rupture of the Si–Si bond in Si(SiH₃)₂F-SiH₃ (a cluster representing silicon) by hydrolysis in aqueous medium with H₃PO₄ as promoter, microsolvated by 3 extra waters, 1 mol/L etchant, associative route / r2SCAN-D4/SMD//B3LYP-D4 (remark: this method missed its lab check) / relative Gibbs energy of the post-reaction complex (25 °C, separated reactants as zero): -57.0 kJ/mol
the aqueous cleavage of the Hf-O bond of Hf(OSiH3)2(OH)-OSiH3 (a cluster model of a silicate of Hf) by HF, 3 further explicit waters, etchant at 1 mol/L, a path on which the metal first binds the new group / ωB97M-V/C-PCM//B3LYP-D4 (remark: this method missed its lab check; includes the metal's uptake of water; the metal may hold too few waters; forms with a further bridge, which can be much lower, were left out) / relative Gibbs energy of the post-reaction complex (25 °C, separated reactants as zero): -88.1 kJ/mol
aqueous cleavage of the Si-H bond of Si-H at a corner of a ten-atom cage cut from silicon and capped with H, as on a (111) face (a cluster model of silicon) by NH2O⁻, microsolvated by 3 extra waters, 1 mol/L etchant, associative route / LC-ωPBE-D3(BJ)/SMD//B3LYP-D4 (remark: this method missed its lab check) / relative Gibbs energy of the post-reaction complex (25 °C, separated reactants as zero): 8.7 kJ/mol
the aqueous cleavage of the Ge-Ge bond of Ge(OH)2-Ge on an edge of a ten-atom cage cut from germanium and capped with H, as on a (100) face (a cluster model of germanium) by OH⁻, 3 further explicit waters, etchant at 1 mol/L, associative path / PBE0-D3(BJ)/SMD//B3LYP-D4 (remark: this method missed its lab check) / relative Gibbs energy of the post-reaction complex (25 °C, separated reactants as zero): 26.2 kJ/mol
SiGe etching by aqueous OH⁻ plus N(CH₃)₄⁺ (cluster GeH(OH)₂-SiH₃, Ge-Si bond broken), 3 extra explicit H2O, [preassociated etchant] = 1 M, associative mechanism / ωB97M-V/C-PCM//B3LYP-D4 (remark: this method missed its lab check) / relative Gibbs energy of the post-reaction complex (25 °C, separated reactants as zero): -31.4 kJ/mol
aqueous cleavage of the Si-H bond of Si-H on the dimer of a nine-atom cage cut from Si(100) and capped with H (a cluster model of silicon) by HF with H3O⁺, 3 additional explicit water molecules, 1 M preassociated etchant, direct pathway without adduct formation / ωB97M-V/SMD//B3LYP-D4 (remark: this method missed its lab check; a structure keeps a stray imaginary mode) / relative Gibbs energy of the post-reaction complex (25 °C, separated reactants as zero): -33.6 kJ/mol
aqueous GaCl₂(H₂O)-SbH₂ + H₃PO₄ reaction (Ga–Sb cleavage, GaSb cluster model), explicit solvation by 3 further H2O, 1 mol dm⁻³ etchant, mechanism in which the metal first coordinates the new ligand / ωB97M-V/C-PCM//B3LYP-D4 (remark: this method missed its lab check; includes the metal's uptake of water; the metal may hold too few waters) / relative Gibbs energy of the post-reaction complex (25 °C, separated reactants as zero): 1.7 kJ/mol